DFT results

DD-PBE0 + transition-state theory with r2SCAN prefactors predicts that an O vacancy holding two H in amorphous In-Ga-Zn oxide (In:Ga:Zn = 3:1:1) (site-averaged) (remark: a learned potential made the glass; not checked against measurements) has a log10 of the lowest-barrier hop's rate per second (charge 0, H moves among the metals, at 100 °C) of 4.9, a log10 of the lowest-barrier hop's rate per second (charge 0, H moves among the metals, at 250 °C) of 7.3 and a log10 of the lowest-barrier hop's rate per second (charge 0, H moves among the metals, at 400 °C) of 8.5.
HISS + transition-state theory with r2SCAN prefactors predicts that molecular H₂ at an interstitial site in a-Ga-Zn-O (Ga:Zn atomic ratio 1:1) (mean across sites adjacent to voids) (remark: a learned potential made the glass; not checked against measurements) has a log10 of the lowest-barrier hop's rate per second (charge 0, H2 moves to another place, at 100 °C) of 1.4, a log10 of the lowest-barrier hop's rate per second (charge 0, H2 moves to another place, at 250 °C) of 4.4 and a log10 of the lowest-barrier hop's rate per second (charge 0, H2 moves to another place, at 400 °C) of 6.1.
HISS + transition-state theory with r2SCAN prefactors gives V_O in a-In-Ga-Zn-O (In:Ga:Zn = 2:1:1) (site-averaged) (remark: a learned potential made the glass; not checked against measurements) a log10 of the lowest-barrier hop's rate per second (charge +2, the vacancy moves, at 100 °C) of 3.7, a log10 of the lowest-barrier hop's rate per second (charge +2, the vacancy moves, at 250 °C) of 6.1 and a log10 of the lowest-barrier hop's rate per second (charge +2, the vacancy moves, at 400 °C) of 7.6.
HISS + transition-state theory with r2SCAN prefactors predicts that the H_O defect, a single H in place of O, in a-InGaZnO₄ (site-averaged) (remark: a learned potential made the glass; not checked against measurements; in r2SCAN it would probably ionise first at some sites) has a log10 of the lowest-barrier hop's rate per second (charge +1, from H on metal to a hydroxyl, at 100 °C) of -6.5, a log10 of the lowest-barrier hop's rate per second (charge +1, from H on metal to a hydroxyl, at 250 °C) of -0.9 and a log10 of the lowest-barrier hop's rate per second (charge +1, from H on metal to a hydroxyl, at 400 °C) of 2.3.